crystal  symmetry  method  theoretical Eg (direct) [eV]
Sr2ZrTiO6  Fm-3m  mBJ  3.575
Cd2MgSe3  P3m1  r²SCANh  2.127